Calculated properties

According to RPBE//rev-vdW-DF2, the reaction CCHCHC* → CHCHC* + C* on Mo/Si-terminated tetragonal MoSi2(110) (remark: the surface itself rearranges; a much lower path may exist) has an E_a from the adsorbed reactant of 1.91 eV.

At the optB88-vdW//rev-vdW-DF2 level, the dissociation of RuO(Me-amd)* into Ru(Me-amd)* and O* on the Ru(10-15) surface (Me-amd: N,N'-dimethylacetamidinate) (remark: the same calculation in rev-vdW-DF2 missed its lab check) shows an E_a from the adsorbed reactant of 0.61 eV.

According to r²SCAN+rVV10//rev-vdW-DF2, dissociation of adsorbed AlCl3 into adsorbed AlCl2 and an adsorbed Cl atom on Al-terminated γ-TiAl(110) (remark: the same calculation in rev-vdW-DF2 missed its lab check; the slab's lower magnetic state isn't used) has an E_a from the adsorbed reactant of 0.28 eV and a TS energy vs. gas-phase reactant of -1.85 eV.

According to RPBE//rev-vdW-DF2, the elementary step CH2C(CH)O* + * → CH2C(C)O* + H* on Rh(111) has an E_a from the adsorbed reactant of 0.23 eV.

At the optB88-vdW//rev-vdW-DF2 level, the PH2* → PH* + H* step on the Ni-terminated δ-Ni2Si(100) slab (axes b < a < c) (remark: the same calculation in rev-vdW-DF2 missed its lab check) shows an E_a from the adsorbed reactant of 0.49 eV.

According to RPBE//rev-vdW-DF2, the reaction AlH(N(CH3)2)2* → AlH(N(CH3)2)* + N(CH3)2* on Al-terminated Al3Ti(110) has an E_a from the adsorbed reactant of 0.94 eV and a TS energy vs. gas-phase reactant of -0.56 eV.

According to r²SCAN+rVV10//rev-vdW-DF2, MoBr4(ads) → MoBr3(ads) + Br(ads) on Si-terminated Mo3Si(110) (remark: the same calculation in rev-vdW-DF2 missed its lab check; it probably has a faster way to split) has an E_a from the adsorbed reactant of 0.17 eV and a TS energy vs. gas-phase reactant of -3.16 eV.

At the RPBE//rev-vdW-DF2 level, splitting of C2H5* into CH3* + CH2* on the mixed silicon/titanium-terminated Ti5Si3(0001) surface (remark: its magnetic state may differ from rev-vdW-DF2's; the program warned about an electronic state) shows an E_a from the adsorbed reactant of 1.22 eV.

According to optB88-vdW//rev-vdW-DF2, the elementary step CCCC* + * → CCC* + C* on Mo(110) (remark: the same calculation in rev-vdW-DF2 missed its lab check) has an E_a from the adsorbed reactant of 1.41 eV.

At the RPBE//rev-vdW-DF2 level, the reaction Ta((CH3)3CN)(N(CH3)2)3(NH3)* → Ta((CH3)3CN)(N(CH3)2)3* + NH3* on N-terminated ε-TaN(10-11) shows an E_a from the adsorbed reactant of 0.25 eV.

According to optB88-vdW//rev-vdW-DF2, the reaction CH3C(CH3)N* → CH3C(CH2)N* + H* on Si-terminated NiSi2(111) (remark: the same calculation in rev-vdW-DF2 missed its lab check) has an E_a from the adsorbed reactant of 1.14 eV.

At the optB88-vdW//rev-vdW-DF2 level, the reaction Ir(EtCp)(cod)* → Ir(cyclo[C(CHCH3)CHCHCHCH])(cod)* + H* on Ir(111) precovered with 7.4 O per nm² (1.61 nm² cell, cod: 1,5-cyclooctadiene) (remark: the same calculation in rev-vdW-DF2 missed its lab check on clean surfaces' barriers; includes a transfer of charge that depends on the cell, and is probably overstated) shows an E_a from the adsorbed reactant of 1.32 eV.

According to RPBE//rev-vdW-DF2, the elementary step CH3N* + * → CH2N* + H* on tetragonal WSi2(112) with Si termination (remark: the surface itself rearranges) has an E_a from the adsorbed reactant of 1.34 eV.

According to optB88-vdW//rev-vdW-DF2, the elementary step SiHCl* + * → SiCl* + H* on W(110) (remark: the same calculation in rev-vdW-DF2 missed its lab check) has an E_a from the adsorbed reactant of 0.03 eV.

At the r²SCAN+rVV10//rev-vdW-DF2 level, the reaction Ti(CH3)(NH3)Cl3* → Ti(NH3)Cl3* + CH3* on N/Ti-terminated TiN(100) (remark: the same calculation in rev-vdW-DF2 missed its lab check) shows an E_a from the adsorbed reactant of 1.36 eV.

According to RPBE//rev-vdW-DF2, CH3N(CH3)CH2CHCH2* dissociation into N(CH3)2* and CH2CHCH2* on the Al-terminated θ-CuAl2(001) surface has an E_a from the adsorbed reactant of 0.81 eV and a TS energy vs. gas-phase reactant of 0.05 eV.

According to r²SCAN+rVV10//rev-vdW-DF2, SiF3CH3 dissociation into CH3 and SiF3 on the Si-terminated (011) surface of PtSi (lattice axes b < a < c) (remark: the same calculation in rev-vdW-DF2 missed its lab check) has an E_a from the adsorbed reactant of 1.57 eV and a TS energy vs. gas-phase reactant of 1.22 eV.

At the optB88-vdW//rev-vdW-DF2 level, NiO(Me-amd)* decomposition to NiO* and Me-amd* on Ni(111) (Me-amd: N,N'-dimethylacetamidinate) (remark: the same calculation in rev-vdW-DF2 missed its lab check) shows an E_a from the adsorbed reactant of 0.75 eV.

At the rev-vdW-DF2 level, Al(CH3)ClF* dissociation to Al(CH3)Cl* + F* on the IrAl(110) surface exposing both Al and Ir (remark: this method missed its lab check) shows an E_a from the adsorbed reactant of 1.05 eV and a TS energy vs. gas-phase reactant of -1.01 eV.

According to r²SCAN+rVV10//rev-vdW-DF2, the elementary step Al(N(CH3)2)(C2H5)2* ⟶ Al(C2H5)2* + N(CH3)2* on Al/Sc-terminated Al3Sc(111) (remark: the same calculation in rev-vdW-DF2 missed its lab check) has an E_a from the adsorbed reactant of 0.63 eV and a TS energy vs. gas-phase reactant of -1.34 eV.

At the rev-vdW-DF2 level, the reaction SiH2OC(CH3)(CHC(CH3)(O))* → acac* + SiH2* on Sc/Si-terminated ScSi(010) (axes c < a < b) (acac: acetylacetonate) (remark: this method missed its lab check; the program warned about an electronic state) shows an E_a from the adsorbed reactant of 0.35 eV.

At the rev-vdW-DF2 level, Ta(CH3)Cl2(ads) → Ta(CH3)Cl(ads) + Cl(ads) on Si-terminated TaSi2(10-12) (remark: this method missed its lab check; the surface itself rearranges) shows an E_a from the adsorbed reactant of 0.47 eV.

At the r²SCAN+rVV10//rev-vdW-DF2 level, B2* ⟶ 2 B* on CoSi2(111) with Si termination (remark: the same calculation in rev-vdW-DF2 missed its lab check; the saddle has no imaginary mode on a rigid slab; the barrier may be too low, as DFT didn't follow the whole path) shows an E_a from the adsorbed reactant of 1.95 eV.

At the r²SCAN+rVV10//rev-vdW-DF2 level, the reaction Al(Me-amd)(CH3)2* → Al(Me-amd)(CH3)* + CH3* on Al-terminated RuAl(100) (Me-amd: N,N'-dimethylacetamidinate) (remark: the same calculation in rev-vdW-DF2 missed its lab check) shows an E_a from the adsorbed reactant of 0.97 eV and a TS energy vs. gas-phase reactant of -0.94 eV.